Calculations on CuAl (No. 166) (uniaxial strain ε = +1% along [0001]) with PBE yield a mean transverse strain of -0.242 %.
With revPBE, we obtain for Al₃Cu₂Ir (No. 42) (under 1.5 GPa pressure) a density of states within about 0.2 eV of the Fermi level of 0.341 states/eV per atom.